Computed values

Ga2MoO6 in P42/mnm, interstitial Zn by r²SCAN -> voltage for one added Zn atom 0.33 V, volume that one added Zn atom takes up 18.8 Å³, change of the cell's net moment with one Zn atom added 2 μB
SrGd2O4 in Pnma, Zn at an interstitial site by r²SCAN -> voltage for one added Zn atom -2.35 V, volume that one added Zn atom takes up 25.7 Å³, change of the cell's net moment with one Zn atom added 0.00 μB
Hg3ZnSe4 in I-42m, Zn self-interstitial by r2SCAN+rVV10 -> voltage for one added Zn atom -0.46 V, volume that one added Zn atom takes up 10.2 Å³, change of the cell's net moment with one Zn atom added 0.00 μB